Calculated properties

## AlH(CH$_3$)$_2$I* ⟶ Al(CH$_3$)$_2$I* + H* at the Al-terminated (110) facet of γ-phase TiAl
rev-vdW-DF2 results
remark: a reactant or product has no intact minimum
Al-H bond length in the transition state (breaking bond): 2.02 angstrom
magnitude of the TS imaginary frequency with the slab atoms held fixed: 162 1/cm
net atomic Bader charges summed over the adsorbate in the transition state: -1.83 e
zero-point energy contribution to the forward activation barrier: -0.04 eV